First-principles data

[r2SCAN+rVV10] triclinic C13H16Cl3NO7 [P-1]: electrons per atom (filled shells, N 2p) = 3.7, band centre from the valence band top (filled shells, N 2p) = -4.99 eV, electrons per atom (filled shells, Cl 3p) = 5.0, band centre from the valence band top (filled shells, Cl 3p) = -2.71 eV
[r²SCAN] orthorhombic LaPO4 (lanthanum phosphate) [Cmcm]: electrons per atom (filled shells, La 5d) = 1.0, band centre from the valence band top (filled shells, La 5d) = -3.07 eV, electrons per atom (filled shells, La 4f) = 0.2, band centre from the valence band top (filled shells, La 4f) = -2.05 eV, electrons per atom (filled shells, P 3p) = 1.0, band centre from the valence band top (filled shells, P 3p) = -4.76 eV
[r²SCAN] Ag3Al [R3]: electrons per atom (filled shells, Ag 4d) = 9.8, band centre from the Fermi level (filled shells, Ag 4d) = -5.32 eV, electrons per atom (filled shells, Al 3p) = 2.8, band centre from the Fermi level (filled shells, Al 3p) = -3.67 eV
[r²SCAN] CuAu5Bi [P4/mmm]: electrons per atom (filled shells, Bi 6p) = 3.2, band centre from the Fermi level (filled shells, Bi 6p) = -3.28 eV
[r2SCAN+rVV10] monoclinic C6H9N2O5P [Cc]: electrons per atom (filled shells, O 2p) = 5.0, band centre from the valence band top (filled shells, O 2p) = -2.60 eV, electrons per atom (filled shells, N 2p) = 3.8, band centre from the valence band top (filled shells, N 2p) = -5.45 eV
[r²SCAN] orthorhombic RbLiTiO3 [Cmcm]: electrons per atom (filled shells, Rb 4p) = 5.9, band centre from the valence band top (filled shells, Rb 4p) = -8.83 eV, electrons per atom (filled shells, Ti 3d) = 2.1, band centre from the valence band top (filled shells, Ti 3d) = -2.34 eV, electrons per atom (filled shells, O 2p) = 5.0, band centre from the valence band top (filled shells, O 2p) = -1.60 eV
[r2SCAN+rVV10] Ba3Cd2Sb4 [C2/m]: electrons per atom (filled shells, Ba 5p) = 6.0, band centre from the Fermi level (filled shells, Ba 5p) = -13.74 eV, electrons per atom (filled shells, Cd 4d) = 10, band centre from the Fermi level (filled shells, Cd 4d) = -8.99 eV, electrons per atom (filled shells, Sb 5s) = 1.8, band centre from the Fermi level (filled shells, Sb 5s) = -8.87 eV
[r2SCAN+rVV10] monoclinic C8H20NiO4P2S4 [P2_1/c]: electrons per atom (filled shells, P 3p) = 1.3, band centre from the valence band top (filled shells, P 3p) = -6.45 eV, electrons per atom (filled shells, O 2p) = 4.4, band centre from the valence band top (filled shells, O 2p) = -5.68 eV, electrons per atom (filled shells, S 3p) = 4.5, band centre from the valence band top (filled shells, S 3p) = -3.17 eV
[r²SCAN] Mg4GaSi3 [Pmm2]: electrons per atom (filled shells, Ga 4s) = 1.4, band centre from the Fermi level (filled shells, Ga 4s) = -7.00 eV, electrons per atom (filled shells, Ga 4p) = 3.1, band centre from the Fermi level (filled shells, Ga 4p) = -3.50 eV, electrons per atom (filled shells, Si 3p) = 3.7, band centre from the Fermi level (filled shells, Si 3p) = -3.72 eV
[r2SCAN+U] triclinic CuZnMo2O8 [P1]: electrons per atom (filled shells, Cu 3d) = 9.1, band centre from the valence band top (filled shells, Cu 3d) = -3.18 eV, electrons per atom (filled shells, Zn 3d) = 9.9, band centre from the valence band top (filled shells, Zn 3d) = -4.22 eV, electrons per atom (filled shells, Mo 4d) = 3.4, band centre from the valence band top (filled shells, Mo 4d) = -4.03 eV
[r2SCAN+rVV10] C4H9NO2S [P-1]: electrons per atom (filled shells, N 2p) = 3.9, band centre from the valence band top (filled shells, N 2p) = -7.62 eV, electrons per atom (filled shells, S 3p) = 4.3, band centre from the valence band top (filled shells, S 3p) = -2.13 eV
[r2SCAN+rVV10] monoclinic Pa2SeCl8 [C2/m]: electrons per atom (filled shells, Pa 6d) = 2.5, electrons per atom (filled shells, Pa 5f) = 1.6, band centre from the valence band top (filled shells, Pa 5f) = -1.76 eV, electrons per atom (filled shells, Se 4p) = 4.3, band centre from the valence band top (filled shells, Se 4p) = -0.62 eV, electrons per atom (filled shells, Cl 3p) = 5.2